{"compound": "CHCHCHCHC adsorbed on the Si-terminated Mo5Si3(110) surface", "method": "optB88-vdW//rev-vdW-DF2", "remark": "the same calculation in rev-vdW-DF2 missed its lab check", "formation energy with CH4(g) and H2(g) as reference states [eV]": 5.41}
{"compound": "α-Al2O3", "space_group": "R-3c", "system": "platinum in an interstitial position, μ_tot(q = 0) = 0 μB, μ_tot(q = -1) = 1 μB, q = 0 in a metastable atomic configuration", "method": "DD-r2SCAN", "remark": "one charge is never the lowest (negative U); such values missed their lab check", "relaxation energy in charge state 0, from the equilibrium geometry of charge state -1 [eV]": 1.61}
{"compound": "(110)-oriented GaP with a clean surface", "system": "etch step (*Cl)(*PCl)GaCl2 → the surface without it + GaCl3(g) (GaCl3 leaving; once the site has reacted with 3 Cl2), cell area 1.25 nm²", "method": "HSE06-D3(BJ)//r2SCAN+rVV10", "remark": "not checked against measurements; no saddle was found", "activation energy Ea [eV]": 1.47, "effective barrier including desorption, defined as the largest rise from any state to a later state [eV]": 1.47}
{"compound": "bare CoSi2(111), ending in a Si-Co-Si trilayer", "system": "ordered monolayer of the thiol C6H6S (R-SH → RS* + ½ H2, R = phenyl), 3.28 molecules per nm², 2 per cell", "method": "BEEF-vdW on rev-vdW-DF2 geometries", "remark": "not checked against measurements", "grafting energy per molecule from the vapour onto the ungrafted surface (favourable when negative) [eV]": -1.24, "work function of the bare surface [eV]": 5.37}